First-principles data

[r2SCAN, with independent particles] TcCr8 [R-3, #148], gap: HSE06, wavelength: 248, period: 100, width: 30, height: 150: film refractive index at 248 nm = 1.63, optical constant k of the film at 248 nm = 3.52
[r2SCAN+U with the gap of HSE06, with independent particles] AlMnSmO5 [Pbam, #55], gap: HSE06, wavelength: 248, period: 100, width: 30, height: 150: film refractive index at 248 nm = 2.50, optical constant k of the film at 248 nm = 0.75